amorphous In-Ga-Zn oxide (In:Ga:Zn = 3:1:1), In atom (bonded to 5 O; to 6 O without the defect; 2.41 Å from the defect) at an O vacancy holding one H (charge +1; as H on metal; the missing O was bonded to 2 In and 2 Zn; nearest metals Zn at 2.0 Å, In at 2.1 Å, In at 2.4 Å, Zn at 2.6 Å and Zn at 3.1 Å); DFT-r2SCAN (remark: such values missed their lab check, which had only other elements; a learned potential made the glass); ¹¹⁵In nuclear quadrupole coupling constant (C_Q): 297 MHz; electric field gradient asymmetry parameter: 0.47